Crystal & Symmetry & System & Functional & Remark & Vertical PL energy, conduction band electron captured by the defect at q = +3 [eV] & Franck-Condon photoionization energy for electron release from charge +2 [eV] \\
\hline
monoclinic hafnium dioxide & P2$_{1}$/c, No. 14 & Nb$_\text{Hf}$-V$_\text{O}$ pair, on the O site with 3 Hf neighbours at a mean 2.08 Å, net spin 0 μB at charge +3 and 1 μB at charge +2 & HISS & the pair isn't bound at some charges; such values missed their lab check & 1.86 & 4.19 \\